DFT results

K2CdCl4 (space group C2/m) by HSE → calculated widest gap near the Fermi level 4.997 eV, calculated gap between filled and empty levels 4.997 eV
Nb7Ru (space group I4/mmm) by PET-OMat-S (machine-learned potential) → elastic constant C44 26.95 GPa, Poisson's ratio (Hill average) 0.404, longitudinal speed of sound in a polycrystal 5.220 km/s, transverse speed of sound in a polycrystal 2.098 km/s, elastic Debye temperature 271.7 K
Sr2Ag4SnGe3 (space group C222), Li at the Ag position (Li_Ag) (site 1 of 3), substituted fraction x = 1/12 by HSE → density of states within about 0.4 eV of the Fermi level 0.362 states/eV per atom
In4GaBAs6 (space group P1), Al at the B position (Al_B), substituted fraction x = 1/4 by HSE (remark: doubtful: it includes the strain energy of another functional's geometry) → substitution energy -3.02 eV
Ca3Rh (010) (space group Pnma), 9.3 Å thick film by GGA-PBEsol → work function 2.69 eV
ZrTa3Pt2Ge4 (space group Cm) by r2SCAN+SOC (remark: doubtful: it includes the strain energy of another functional's geometry) → energy of mixing from Zr2PtGe2 and Ta2PtGe2 in the C2/m structure 18.02 meV/atom
Ag2SnS2Se (space group Cmc21) by revTPSS (remark: doubtful: it includes the strain energy of another functional's geometry) → energy of formation -0.16 eV per atom
SrMgPd2 (space group R-3m), (11-20) surface, 9.0 Å film by GGA-PBEsol (remark: doubtful) → density of states within about 0.2 eV of the Fermi level 0.393 states/eV per atom